r²SCAN ΔSCF on r²SCAN+rVV10 geometries run on α-quartz SiO2(0001) with 9.7 geminal silanols per nm², surface O atom (bonded to H and Si, and to B of the adsorbate; donating an H bond to O; 0.1 Å below the adsorbate-free surface's top heavy atom) beside intact adsorbed BF3, coverage 0.70 per nm² (remark: its lab check passed, but had no case like this) finished: O 1s binding energy (referenced to the vacuum level of the adsorbate-free surface, calibrated to one measured line) = 539.48 eV, O 1s core-level shift with respect to the substrate line = 1.47 eV, O 1s BE shift from the substrate line (initial-state part only) = 1.13 eV, O 1s core-level shift from the substrate line (final-state part only) = 0.34 eV
RPBE ΔSCF on r²SCAN+rVV10 geometries run on gaseous diethyl ether (Et2O), O atom (bonded to 2 C), isolated molecule finished: O 1s BE (vs. E_vac, one-point calibration to experiment) = 538.03 eV, shift in O 1s core ionisation energy relative to oxygen attached to 2 H in H2O gas = -1.87 eV
PBEsol ΔSCF on r²SCAN+rVV10 geometries run on clean NiSi(010) (Pnma setting, b the shortest axis), O atom (in OS; bonded to S, and to Si of the surface) of reacted SOCl2 (split into OS (on Ni and Si) and 2 × Cl (on Si)), coverage 0.89 per nm² (remark: its lab check passed, but had no case like this; the thin slab distorts; the surface is metastable, as it has a lower form; other products may be lower) finished: O 1s core-electron binding energy (CEBE) from EF on a scale anchored to one measured line = 531.06 eV
r²SCAN ΔSCF run on amorphous Al2O3 MIM capacitor with W(110) electrodes, O atom (bonded to 1 Al at 1.82 Å and 3 W at 2.19 to 2.28 Å; 1.5 Å outside the electrode's outer plane) in a stack (remark: atoms' shifts narrowly missed their lab check; one small model of the interface; the stack has a lower, rebuilt form; the oxide's binding energies are probably too high) finished: BE(O 1s) from the Fermi level after calibration against a single measured line = 531.43 eV